Calculated properties

With SCAN+rVV10, we obtain for Mg4Pt2AgPd5 (C2/m, no. 12) (remark: doubtful: it includes the strain energy of another functional's geometry) an E_form of -0.59 eV per atom. With SOGGA, we obtain for a Mo_Cr center in V2CrMn (P4/mmm, no. 123) (1 in every 8 substituted) a density of states within about 0.4 eV of the Fermi energy of 0.657 states/eV per atom. With HSE06, we obtain for kesterite-type Cu2ZnSnS4 a theoretical widest band gap in the vicinity of the Fermi level of 1.349 eV and a theoretical ε(lowest unoccupied) − ε(highest occupied) of 1.349 eV. Calculations on a Ti_Nb center (next to 12 Nb, 1 Pd and 1 W) in Nb6WPd (I4/mmm, no. 139) (1 in every 24 substituted) with r2SCAN yield a density of states within about 0.4 eV of the Fermi energy of 0.812 states/eV per atom. With r2SCAN-L, we obtain for HfTi3N (Amm2) a density of states within about 0.4 eV of the Fermi energy of 0.851 states/eV per atom. With HSE12, we obtain for a Bi_Se center in B1 MgSe (1 in every 27 substituted) a total spin moment per cell of 1 Bohr magnetons and a largest local spin magnetic moment μ_spin of 0.329 Bohr magnetons. With PBEsol, we obtain for a (10-10)-oriented surface of La3RhAg2In3 (P-62m, no. 189) (13.0 Å thick layer) a density of states within about 0.2 eV of the Fermi energy of 0.908 states/eV per atom. With PBEsol+SOC, we obtain for a (100)-oriented surface of CoPd3Ni4 (I4/mmm, no. 139) (3.7 Å thick layer) a magnetic moment of 0.74 μB per atom.